DFT results

1. strontium iodide (111) surface in Fm-3m: DFT-r2SCAN VBM depth below vacuum 6.5 eV